According to r2SCAN with half a core hole, an O atom (of a hydroxyl; neighbours Zn at 2.10 Å (which has 4 O), In at 2.16 Å (6 O), In at 2.25 Å (6 O); H at 0.989 Å; 0.99 Å from the defect) at interstitial H (charge +1; as a hydroxyl; nearest metals Zn at 2.4 Å, Zn at 2.5 Å, Ga at 2.6 Å, In at 2.7 Å and In at 2.8 Å) in amorphous 4:2:3 indium-gallium-zinc oxide (broadened by 1 eV, energy scale aligned to the experimental peak of ZnO) (remark: not checked against measurements; a learned potential made the glass) has an O K-edge XANES peak height (absolute cross section, peak 1 of 2) of 0.71 Mb and an O K-edge absorption cross section at the 2nd of 2 peaks of 1.47 Mb. According to r2SCAN with half a core hole, an O atom (neighbours Ga at 1.84 Å (which has 4 O), Zn at 1.84 Å (3 O), Ga at 1.87 Å (4 O); 3.2 Å from the defect) at an O vacancy (charge +2; the missing O was bonded to 2 Ga and 1 Zn; nearest metals Ga at 1.8 Å, Zn at 1.9 Å, Ga at 2.7 Å, In at 3.1 Å and Zn at 3.1 Å) in amorphous 1:3:6 indium-gallium-zinc oxide (broadened by 1 eV, energy scale aligned to the experimental peak of ZnO) (remark: not checked against measurements; a learned potential made the glass) has an O K-edge XANES peak height (absolute cross section, peak 1 of 4) of 0.96 Mb, an O K-edge absorption cross section at the 2nd of 4 peaks of 1.08 Mb, an O K-edge XANES intensity at the top of peak 3 of 4 (as a cross section) of 0.82 Mb and an O K-edge NEXAFS peak height (absolute cross section, 4th of 4 peaks) of 0.59 Mb. At the r2SCAN with a full core hole level, an O atom (neighbours Ga at 1.81 Å (which has 4 O), Ga at 1.83 Å (4 O), In at 2.21 Å (5 O)) in a-InGaO (In:Ga = 1:2) (non-defective cell, melt-quench realization 3, spectrum broadened by 1 eV, photon energies calibrated using the experimental ZnO peak) (remark: not checked against measurements; a learned potential made the glass) shows an O K-edge peak absorption cross section (single peak) of 1.27 Mb. At the LAK with a full core hole on r2SCAN geometries level, an O atom (neighbours Ga at 1.90 Å (which has 4 O), Ga at 1.95 Å (5 O), Ga at 2.01 Å (5 O), Zn at 2.03 Å (5 O)) in a-GaZnO (Ga:Zn = 5:1) (non-defective cell, melt-quench realization 1, spectrum broadened by 1 eV, photon energies calibrated using the experimental ZnO peak) (remark: not checked against measurements; a learned potential made the glass) shows an O K-edge XANES peak height (absolute cross section, peak 1 of 3) of 1.44 Mb, an O K-edge absorption cross section at the 2nd of 3 peaks of 0.99 Mb and an O K-edge XANES intensity at the top of peak 3 of 3 (as a cross section) of 0.64 Mb. At the r2SCAN with half a core hole level, an O atom (neighbours Ga at 1.83 Å (which has 4 O), Zn at 1.88 Å (3 O), Zn at 1.95 Å (4 O)) in a-GaZnO (Ga:Zn = 1:1) (non-defective cell, melt-quench realization 3, spectrum broadened by 1 eV, photon energies calibrated using the experimental ZnO peak) (remark: not checked against measurements; a learned potential made the glass) shows an O K-edge peak absorption cross section (single peak) of 1.05 Mb. At the r2SCAN with half a core hole level, an O atom (neighbours Zn at 2.02 Å (which has 4 O), In at 2.07 Å (6 O), Zn at 2.10 Å (5 O), In at 2.12 Å (5 O)) in melt-quenched amorphous InGaZnO4 (quench rate 3 K/ps) (non-defective cell, melt-quench realization 6, spectrum broadened by 1 eV, photon energies calibrated using the experimental ZnO peak) (remark: not checked against measurements; a learned potential made the glass) shows an O K-edge XANES peak height (absolute cross section, peak 1 of 4) of 0.88 Mb, an O K-edge absorption cross section at the 2nd of 4 peaks of 0.67 Mb, an O K-edge XANES intensity at the top of peak 3 of 4 (as a cross section) of 0.93 Mb and an O K-edge NEXAFS peak height (absolute cross section, 4th of 4 peaks) of 0.67 Mb. At the r2SCAN with half a core hole level, an O atom (of a hydroxyl; neighbours Ga at 1.91 Å (which has 5 O), Zn at 1.94 Å (4 O); H at 0.975 Å; 0.97 Å from the defect) at interstitial H (charge +1; as a hydroxyl; nearest metals Zn at 2.3 Å, Ga at 2.4 Å, Ga at 2.9 Å, Zn at 3.0 Å and Ga at 3.1 Å) in a-GaZnO (Ga:Zn = 2:1) (broadened by 1 eV, energy scale aligned to the experimental peak of ZnO) (remark: not checked against measurements; a learned potential made the glass; includes a lasting rearrangement of the glass) shows an O K-edge XANES peak height (absolute cross section, peak 1 of 3) of 1.20 Mb, an O K-edge absorption cross section at the 2nd of 3 peaks of 1.00 Mb and an O K-edge XANES intensity at the top of peak 3 of 3 (as a cross section) of 0.54 Mb. At the r2SCAN with half a core hole level, an O atom (neighbours Zn at 1.86 Å (which has 4 O), Zn at 1.90 Å (4 O), Zn at 1.91 Å (5 O)) in amorphous In-Zn oxide (In:Zn = 1:5) (defect-free, quenched sample 6, rearranged to a lower form, 1 eV broadening, energy scale calibrated to ZnO's measured peak) (remark: not checked against measurements; a learned potential made the glass) shows an O K-edge XANES peak height (absolute cross section, peak 1 of 4) of 0.94 Mb, an O K-edge absorption cross section at the 2nd of 4 peaks of 0.84 Mb, an O K-edge XANES intensity at the top of peak 3 of 4 (as a cross section) of 0.83 Mb and an O K-edge NEXAFS peak height (absolute cross section, 4th of 4 peaks) of 0.48 Mb. At the LAK with a full core hole on r2SCAN geometries level, an O atom (neighbours Ga at 1.88 Å (which has 5 O), Zn at 2.02 Å (5 O), In at 2.21 Å (6 O), In at 2.38 Å (4 O); 3.44 Å from the defect) at an O vacancy (charge 0; the missing O was bonded to 1 In, 1 Ga and 2 Zn; nearest metals Zn at 1.7 Å, In at 1.7 Å, Ga at 2.0 Å, Zn at 2.4 Å and Zn at 3.5 Å) in amorphous 2:1:3 indium-gallium-zinc oxide (broadened by 1 eV, energy scale aligned to the experimental peak of ZnO) (remark: not checked against measurements; a learned potential made the glass; it may ionize in a larger cell; includes a lasting rearrangement of the glass) shows an O K-edge XANES peak height (absolute cross section, peak 1 of 3) of 1.14 Mb, an O K-edge absorption cross section at the 2nd of 3 peaks of 0.92 Mb and an O K-edge XANES intensity at the top of peak 3 of 3 (as a cross section) of 0.37 Mb. At the r2SCAN with a full core hole level, the mean spectrum of 8 random O atoms in amorphous Ga2O3 (defect-free, quenched sample 5, 1 eV broadening, energy scale calibrated to ZnO's measured peak) (remark: not checked against measurements; a learned potential made the glass) shows an O K-edge XANES peak height (absolute cross section, peak 1 of 2) of 1.00 Mb and an O K-edge absorption cross section at the 2nd of 2 peaks of 0.70 Mb. According to r2SCAN with half a core hole, an O atom (neighbours Ga at 1.82 Å (which has 4 O), In at 2.07 Å (6 O), In at 2.19 Å (5 O)) in a-InGaO (In:Ga = 2:1) (defect-free melt-quenched model 4, after rearrangement to a lower-energy configuration, 1 eV broadening, energies calibrated against the measured peak of ZnO) (remark: not checked against measurements; a learned potential made the glass) has an O K-edge XANES peak height (absolute cross section, peak 1 of 4) of 1.16 Mb, an O K-edge absorption cross section at the 2nd of 4 peaks of 0.89 Mb, an O K-edge XANES intensity at the top of peak 3 of 4 (as a cross section) of 0.93 Mb and an O K-edge NEXAFS peak height (absolute cross section, 4th of 4 peaks) of 0.54 Mb. At the r2SCAN with half a core hole level, an O atom (neighbours Zn at 1.97 Å (which has 4 O), Zn at 2.00 Å (5 O), Ga at 2.06 Å (5 O), In at 2.25 Å (5 O)) in amorphous In-Ga-Zn oxide (In:Ga:Zn = 1:4:1) (defect-free, quenched sample 6, rearranged to a lower form, 1 eV broadening, energy scale calibrated to ZnO's measured peak) (remark: not checked against measurements; a learned potential made the glass) shows an O K-edge XANES peak height (absolute cross section, peak 1 of 4) of 1.08 Mb, an O K-edge absorption cross section at the 2nd of 4 peaks of 1.24 Mb, an O K-edge XANES intensity at the top of peak 3 of 4 (as a cross section) of 0.95 Mb and an O K-edge NEXAFS peak height (absolute cross section, 4th of 4 peaks) of 0.94 Mb.